Simulation summary

Crystal & Symmetry & Functional & Calculated VBM–CBM gap [eV] \\
\hline
monoclinic Lu15AlO16Se8 & Cm, No. 8 & r2SCANh & 2.83 \\
Ba2Bi2O5 & P21/c & DFT-r2SCAN & 2.32 \\
tetragonal Sr2AlO3Br & P4/nmm, No. 129 & DFT-HSE06 & 5.18 \\
monoclinic Zr5Ti7O24 & Pc, No. 7 & G0W0 with spin-orbit coupling & 5.04 \\
triclinic Ga8Ta7MoF48 & P1, No. 1 & DFT-HSE06 & 2.31 \\
natisite-type lithium titanium silicate & - & DFT-HSE06 & 5.25 \\
monoclinic Ag3InI6 & P21, No. 4 & DFT-HSE06 & 2.44 \\
CrB11S12O54 & P1 & DFT-HSE06 & 4.19 \\
rhombohedral LiSr3RuO6 & R-3c, No. 167 & DFT-HSE06 & 2.93 \\
monoclinic ScTa3O9 & C2/c, No. 15 & DFT-HSE06 & 5.70 \\
monoclinic Ag2CdSiTe3S & Cm, No. 8 & DFT-HSE06 & 1.19 \\
KNaGdNbO5 & P4/nmm & DFT-HSE06 & 4.73 \\
trigonal CaCu2S2 & P-3m1, No. 164 & DFT-HSE06 & 2.42 \\
Cu4HfTe4 & R3m & DFT-HSE06 & 0.13 \\
monoclinic SnSiO3 & P2/c, No. 13 & DFT-HSE06 & 3.45 \\
monoclinic BaSr15Nb8O24N8 & Cm, No. 8 & DFT-HSE06 & 1.52 \\
orthorhombic Tl2Ag2GeTe4 & Fmm2, No. 42 & DFT-HSE06 & 0.79 \\
rhombohedral LiScSe2 & R-3m, No. 166 & HSE06 with spin-orbit coupling & 1.85 \\
triclinic Ag2CdSiTeSe3 & P1, No. 1 & r2SCAN+rVV10 & 1.23 \\
Pb4Se3S & P4/mmm & HSE06 with spin-orbit coupling & 0.11 \\
triclinic Zn8Fe4SbO4(PO4)7 & P1, No. 1 & r2SCAN+U & 2.01 \\
orthorhombic Co5Ga6 & Immm, No. 71 & DFT-PBEsol & 0.00 \\
orthorhombic PbGa4O7 & Pmn21, No. 31 & DFT-HSE06 & 4.47 \\
rhombohedral Na8Al6Si6O25 & R3, No. 146 & DFT-HSE06 & 3.10 \\